formula  symmetry  experiment  theory  result
monoclinic Cu2Zn2S3  Cm  -  DFT-r2SCAN  crystal density 4.50 g/cm^3; E_coh per atom 3.40 eV per atom
orthorhombic LaIr  Cmcm  -  DFT-PBE  crystal density 11.33 g/cm^3; E_coh per atom 6.44 eV per atom; electronic DOS g(EF) 0.24 per eV per atom
trigonal Ga2Ti2V2N3  P-3m1  -  DFT-r2SCAN  crystal density 6.21 g/cm^3; energy above the convex hull of competing phases 37 meV/atom; E_coh per atom 5.53 eV per atom; electronic DOS g(EF) 0.22 per eV per atom
hexagonal ZrReGe  P-62m  -  DFT-r2SCAN  crystal density 11.62 g/cm^3; E_coh per atom 6.33 eV per atom; electronic DOS g(EF) 0.254 per eV per atom
cubic cesium fluorosilicate (Cs2SiF6)  Fm-3m  -  DFT-r2SCAN  crystal density 3.86 g/cm^3; energy above the convex hull of competing phases -89 meV/atom; E_coh per atom 4.69 eV per atom
trigonal In2Zr4N3  P-3m1  -  DFT-r2SCAN  crystal density 7.41 g/cm^3; energy above the convex hull of competing phases 53 meV/atom; E_coh per atom 6.03 eV per atom; electronic DOS g(EF) 0.45 per eV per atom
hexagonal titanium disulfide (TiS2)  P6_3mc  TiS2 (hexagonal, P-3m1): density = 3.22 g/cm³  r²SCAN+D4  crystal density 3.12 g/cm^3; energy above the convex hull of competing phases 5 meV/atom
monoclinic TlNbO4  P2/c  -  r²SCAN+rVV10  crystal density 7.88 g/cm^3; E_coh per atom 5.51 eV per atom